{"formula": "NaCoRhF6", "sg": "P312", "xc": "r2SCAN+U", "ΔH_f [eV atom⁻¹]": -2.29}